We ran HSE06 on r²SCAN geometries on Mg interstitial at an a-type TED in aluminum nitride (P6$_{3}$mc) (Burgers vector 1/3⟨11-20⟩, line along [0001], glide plane (1-100), core structure: 4 ring, one defect per 10.0 Å of line) (remark: the same calculation in r2SCAN missed its lab check in Si; the clean core has a lower form, which was corrected for; the core shifts or is rebuilt, so it depends on the defects' spacing) and found that its defect–dislocation interaction energy at E$_{F}$ = E$_{g}$/2 above the VBM, attraction counted as positive, charge 0 at the core and +2 in bulk is 4.58 eV, its E$_{b}$ to the dislocation (q = +2, E$_{b}$ > 0 attractive) is 3.30 eV, its E$_{b}$ to the dislocation (q = 0, E$_{b}$ > 0 attractive) is 8.33 eV and its E$_{b}$ to the dislocation (q = -1, E$_{b}$ > 0 attractive) is 10.46 eV.
When the reaction Sn-O + HF → Sn-F + H-O of one molecule with one Sn-O bond in amorphous ZnSnO3 (at one 1.96 Å bond picked as typical, with the attacked Sn bonded to 5 O, and the leaving O to 1 Sn and 2 Zn at angles of 110° and 112° to the bond) is calculated with r²SCAN+rVV10 (remark: a learned potential made the glass; other bonds change too; the molecule falls apart with no barrier; the attacked bond doesn't fully break; includes a lasting rearrangement of the glass), the ZPE correction to the reaction energy (from the gas-phase molecule and pristine glass) is 0.12 eV.